Computed values

transition-state theory on r2SCAN+rVV10 predicts that the reaction HfCp(NMe2)3 → C11H22HfN3* + H* (by C-H scission; HfCp(NMe2)3 = (cyclopentadienyl)tris(dimethylamido)hafnium) at a full inhibitor layer of octylphosphonic acid (bound by OctPO3H2 → PC8H18O3* + ½ H2; 5.4 per nm²) on bare Cu(111) surface (at a gas pressure of 10 Pa, in a 1.48 nm² simulation cell) (remark: not checked against measurements; a surface atom is drawn up, over an unknown barrier; from a constrained structure, not a true saddle; its electronic state is in doubt; the final products' energy is unknown; with estimated vibrations) has a lg(r_net / s⁻¹) per site, competing pathways excluded, T = 150 °C of -52.6, a lg(r_net / s⁻¹) per site, competing pathways excluded, T = 250 °C of -43.1 and a lg(r_net / s⁻¹) per site, competing pathways excluded, T = 350 °C of -36.6.
transition-state theory on rev-vdW-DF2//r2SCAN+rVV10 gives the reaction MoO2Cl2 → MoO2Cl* + Cl* at a full inhibitor layer of octylphosphonic acid (bound by OctPO3H2 → PC8H18O3* + ½ H2; 5.9 per nm²) on bare Mo(110) (1.54 nm² cell, gas at 10 Pa) (remark: not checked against measurements; from a constrained structure, not a true saddle; its electronic state is in doubt; the final products' energy is unknown; the inhibitors move aside, over an unknown barrier; the top may be a constrained point on the way into the layer; with estimated vibrations) a lg(r_net / s⁻¹) per site, competing pathways excluded, T = 250 °C of -62.7, a lg(r_net / s⁻¹) per site, competing pathways excluded, T = 400 °C of -48.9 and a lg(r_net / s⁻¹) per site, competing pathways excluded, T = 550 °C of -40.1.
transition-state theory on HSE06-D3(BJ)//r2SCAN+rVV10 gives the reaction Ru(tmm)(CO)3 → Ru(tmm)(CO)2* + CO (Ru(tmm)(CO)3 = tricarbonyl(trimethylenemethane)ruthenium) at a full inhibitor layer of butanethiol (bound by BuSH + OH* → C4H9S* + H2O; 5.8 per nm²), less one molecule per cell, on OH-terminated hexagonal La2O3(0001) at a coverage of 10.0 OH nm⁻² (at a gas pressure of 10 Pa, in a 1.20 nm² simulation cell) (remark: not checked against measurements; from a constrained structure, not a true saddle; the final products' energy is unknown; the slab has a lower form; the surface has many forms, and lower ones may exist; with estimated vibrations) a lg(r_net / s⁻¹) per site, competing pathways excluded, T = 150 °C of -41.8, a lg(r_net / s⁻¹) per site, competing pathways excluded, T = 250 °C of -34.0 and a lg(r_net / s⁻¹) per site, competing pathways excluded, T = 350 °C of -28.8.
transition-state theory on r2SCAN+rVV10 predicts that the reaction Ru(acac)3 → Ru(acac)2* + acac* (Ru(acac)3 = tris(acetylacetonato)ruthenium) on amorphous HfO2 with 6.7 OH per nm² (2.39 nm² cell, gas at 10 Pa) (remark: this method missed its lab check on sticking probabilities; a higher saddle may lie on the way; a lower path may exist; one patch of a glass that a learned potential made; the product can fall back, so it assumes a further step that takes 1 s; the saddle covers only part of the step; with estimated vibrations) has a lg(r_net / s⁻¹) per site, competing pathways excluded, T = 150 °C of -8.1, a lg(r_net / s⁻¹) per site, competing pathways excluded, T = 250 °C of -8.8, a lg(r_net / s⁻¹) per site, competing pathways excluded, T = 350 °C of -10.2 and a lg(r_net / s⁻¹) per site, competing pathways excluded, T = 450 °C of -11.2.
transition-state theory on optB88-vdW//r2SCAN+rVV10 predicts that the reaction O-H* + HfCpCl3 → O-HfCl3* + CpH (HfCpCl3 = trichloro(cyclopentadienyl)hafnium) on disordered RuO2 layer on Ru(0001), with 3.8 OH per nm² (a model of ruthenium's native oxide) (1.57 nm² cell, gas at 10 Pa) (remark: r2SCAN+rVV10 missed its lab check on sticking probabilities; a structure isn't fully relaxed; includes a change of the surface's moments; its electronic state is in doubt; one patch of a glass that a learned potential made) has a lg(r_net / s⁻¹) per site, competing pathways excluded, T = 150 °C of 2.8, a lg(r_net / s⁻¹) per site, competing pathways excluded, T = 250 °C of 4.0, a lg(r_net / s⁻¹) per site, competing pathways excluded, T = 350 °C of 4.0 and a lg(r_net / s⁻¹) per site, competing pathways excluded, T = 450 °C of 4.0.
transition-state theory on optB88-vdW//r2SCAN+rVV10 gives the reaction [C4H9O3P]H* + Hf(NMe2)4 → [C4H9O3P]Hf(NMe2)3* + HNMe2 (Hf(NMe2)4 = tetrakis(dimethylamido)hafnium) at a full inhibitor layer of butylphosphonic acid (bound by BuPO3H2 → PC4H10O3* + ½ H2; 5.4 per nm²) on bare Co(0001) surface (at a gas pressure of 10 Pa, in a 1.47 nm² simulation cell) (remark: not checked against measurements; a structure isn't fully relaxed; from a constrained structure, not a true saddle; the final products' energy is unknown; with estimated vibrations) a lg(r_net / s⁻¹) per site, competing pathways excluded, T = 150 °C of -52.1, a lg(r_net / s⁻¹) per site, competing pathways excluded, T = 250 °C of -43.2 and a lg(r_net / s⁻¹) per site, competing pathways excluded, T = 350 °C of -37.1.
transition-state theory on rev-vdW-DF2//r2SCAN+rVV10 gives the reaction Mo(cht)(CO)3 → C10H7MoO3* + H* (by C-H scission, on the surface's metal atoms; Mo(cht)(CO)3 = tricarbonyl(cycloheptatriene)molybdenum) at a full inhibitor layer of trimethoxy(propyl)silane (bound by Si(nPr)(OMe)3 → SiC5H13O2* + CH3O*; 1.7 per nm²), less one molecule per cell, on bare (100) face of TiN (at a gas pressure of 10 Pa, in a 1.78 nm² simulation cell) (remark: not checked against measurements; assumes that the H is carried off; from a constrained structure, not a true saddle; its electronic state is in doubt; with estimated vibrations) a lg(r_net / s⁻¹) per site, competing pathways excluded, T = 150 °C of -6.6, a lg(r_net / s⁻¹) per site, competing pathways excluded, T = 250 °C of -5.2 and a lg(r_net / s⁻¹) per site, competing pathways excluded, T = 350 °C of -4.9.
transition-state theory on r2SCAN+rVV10 gives the reaction HfCl4 → HfCl3* + Cl* at a full inhibitor layer of aniline (bound by aniline → aniline*; 0.9 per nm²) on amorphous Al2O3 slab terminated by 7.2 F per nm² (at a gas pressure of 10 Pa, in a 1.11 nm² simulation cell) (remark: not checked against measurements; in the adsorbed product the ligand only bridges to the surface; one patch of a glass that a learned potential made; the product can fall back, so it assumes a further step that takes 1 s; the slab has a lower form; with estimated vibrations) a lg(r_net / s⁻¹) per site, competing pathways excluded, T = 150 °C of -0.7, a lg(r_net / s⁻¹) per site, competing pathways excluded, T = 250 °C of -1.4 and a lg(r_net / s⁻¹) per site, competing pathways excluded, T = 350 °C of -3.4.
transition-state theory on ωB97M-V//r2SCAN+rVV10 gives the reaction N-H* + RuCp2 → N-Ru(C5H5)* + CpH (RuCp2 = bis(cyclopentadienyl)ruthenium) on amorphous Si3N4 with 4.3 × 10¹⁴ F/cm² and 4.3 × 10¹⁴ NH/cm² (at a gas pressure of 10 Pa, in a 1.16 nm² simulation cell) (remark: r2SCAN+rVV10 missed its lab check on sticking probabilities; a higher saddle may lie on the way; its edge-sharing tetrahedra may be unusually reactive; one patch of a glass that a learned potential made; the product can fall back, so it assumes a further step that takes 1 s; the slab has a lower form) a lg(r_net / s⁻¹) per site, competing pathways excluded, T = 150 °C of -25.3, a lg(r_net / s⁻¹) per site, competing pathways excluded, T = 250 °C of -19.8, a lg(r_net / s⁻¹) per site, competing pathways excluded, T = 350 °C of -16.4 and a lg(r_net / s⁻¹) per site, competing pathways excluded, T = 450 °C of -14.1.
transition-state theory on rev-vdW-DF2//r2SCAN+rVV10 predicts that the reaction [C6H17N2Si]* + Ru(acac)2(CO)2 → [C6H17N2Si]Ru(acac)2(CO)* + CO (Ru(acac)2(CO)2 = bis(acetylacetonato)dicarbonylruthenium) at a full inhibitor layer of bis(dimethylamino)dimethylsilane (bound by SiMe2(NMe2)2 → SiC6H17N2* + ½ H2; 1.9 per nm²) on bare Ru(0001) (1.57 nm² cell, gas at 10 Pa) (remark: not checked against measurements; from a constrained structure, not a true saddle; with estimated vibrations) has a lg(r_net / s⁻¹) per site, competing pathways excluded, T = 150 °C of -20.3, a lg(r_net / s⁻¹) per site, competing pathways excluded, T = 250 °C of -17.1 and a lg(r_net / s⁻¹) per site, competing pathways excluded, T = 350 °C of -14.9.
transition-state theory on ωB97M-V//r2SCAN+rVV10 gives the reaction O-H* + Hf(OtBu)4 → O-Hf(OtBu)3* + tBuOH (Hf(OtBu)4 = tetrakis(tert-butoxo)hafnium) on (0001)-oriented 4H-SiC whose topmost Si atoms each carry one OH (at a gas pressure of 10 Pa, in a 1.80 nm² simulation cell) (remark: r2SCAN+rVV10 missed its lab check on sticking probabilities; on the hexagonally stacked one of this polytype's two terraces) a lg(r_net / s⁻¹) per site, competing pathways excluded, T = 150 °C of -1.0, a lg(r_net / s⁻¹) per site, competing pathways excluded, T = 250 °C of -2.2, a lg(r_net / s⁻¹) per site, competing pathways excluded, T = 350 °C of -3.0 and a lg(r_net / s⁻¹) per site, competing pathways excluded, T = 450 °C of -3.6.
transition-state theory on optB88-vdW//r2SCAN+rVV10 predicts that the reaction [C6H5N]H* + Hf(NEtMe)4 → [C6H5N]Hf(NEtMe)3* + HNEtMe (Hf(NEtMe)4 = tetrakis(ethylmethylamido)hafnium) at a full inhibitor layer of aniline (bound by aniline → C6H6N* + ½ H2; 2.7 per nm²) on bare W(110) surface (at a gas pressure of 10 Pa, in a 1.48 nm² simulation cell) (remark: not checked against measurements; with estimated vibrations) has a lg(r_net / s⁻¹) per site, competing pathways excluded, T = 150 °C of -1.4, a lg(r_net / s⁻¹) per site, competing pathways excluded, T = 250 °C of -2.6 and a lg(r_net / s⁻¹) per site, competing pathways excluded, T = 350 °C of -3.3.